First-principles data

perturbation theory (r²SCAN) run on tetragonal Al2MgTe4 (I-4, #82) finished: electronic permittivity, as AMSET was given it = 6.3